First-principles data

## tetragonal InGaAsSb (space group P4mm), +1.5% equibiaxial strain in (001)
DFT (PBEsol) results
ab-plane ρ × λ: 11.16 10⁻¹⁶ Ω m²
c-axis resistivity–mean free path product: 49.71 10⁻¹⁶ Ω m²
strain energy: 3.030 meV/atom
avg. in-plane stress (+ = tension): 1.318 GPa